Computed values

- trithorium tetranitride in R-3m: r²SCAN+rVV10 net magnetic moment 0.00 μB per atom
- Ga2Al4As6H in P1: r²SCAN+rVV10 net magnetic moment 0.00 μB per atom
- Hf6RhGa2 in P-62m: r²SCAN net magnetic moment 0.00 μB per atom
- CrMn4Si2 in Ibam: r²SCAN net magnetic moment 0.26 μB per atom
- Rh2Mo3O12 in Pbcn: r²SCAN net magnetic moment 0.00 μB per atom
- Al7CrTa16O48 in Cmmm: r²SCAN net magnetic moment 0.00 μB per atom
- Na2Bi2Ti3O10 in Pc: r²SCAN+rVV10 net magnetic moment 0.00 μB per atom
- Ca5Sn2 in Cccm: r²SCAN net magnetic moment 0.00 μB per atom
- CaGd2O4 in Fd-3m: r²SCAN net magnetic moment 0.00 μB per atom
- YHgHf2N2 in P63/mmc: r²SCAN net magnetic moment 0.00 μB per atom
- LuZnGaO4 in P4122: HSE net magnetic moment 0.00 μB per atom
- Ba3SiTe5 in P4/ncc: SCAN net magnetic moment 0.00 μB per atom
- Cu8Si in I4/mmm: r²SCAN net magnetic moment 0.00 μB per atom
- CaCu3Al2 in P6/mmm: r²SCAN net magnetic moment 0.00 μB per atom
- WMoO6 in P21/c: r²SCAN+U net magnetic moment 0.00 μB per atom
- Ga11AlO18 in Cm: r²SCAN+rVV10 net magnetic moment 0.00 μB per atom